Calculated properties

Within anisotropic Eliashberg theory in r²SCAN, Zr2TcCd [P4/mmm] is found to have a Tc (anisotropic Eliashberg, r2SCAN) of 5.3 K.

Within hybrid DFT (HSE06), KBiTi₂O₆ [P3] is found to have a calculated direct gap Eg^dir of 4.82 eV and a density of 4.45 g/cm3. In experiments on K0.5Bi0.5TiO3 (alloy, P4mm), the optical gap is 3.01 eV (ceramic, direct, (αhν)^2 plot, UV-visible Tauc plot). In experiments on K0.5Bi0.5TiO3 (alloy, tetragonal, P4mm), the density is 5.77 g/cm³ (ceramic, 298 K, X-ray density, powder XRD Rietveld).

Co2Si-type Pd₂Sn was studied in a learned potential, quasi-harmonic to first order, on a structure that the potential relaxed and DFT didn't, where its MLIP-predicted CLTE at T = 300 K, averaged over the three axes equals 12.5 ppm/°C, its mean αL (ML potential, 300–1000 K) equals 12.8 ppm/°C, its Grüneisen γ (300 K, ML potential) equals 2.40, its thermal pressure coefficient at 300 K from a machine-learning potential equals 5.87 MPa/K, its αa(300 K) from a machine-learned interatomic potential equals 13.8 ppm/°C and its coefficient of thermal expansion in the b direction at 300 K calculated with a machine learning interatomic potential equals 11.8 ppm/°C.

Cr₂CN [P6̄m2] was studied in DFT (PBEsol), where its formation enthalpy equals -0.49 eV atom⁻¹.